Computed values

Compound	Method	Remark	Work of separation [J/m²]
C2/m Ni3Sn4(001) on Amm2 BaTiO3(100)	r²SCAN+rVV10	this method failed a lab check: work of separation	1.41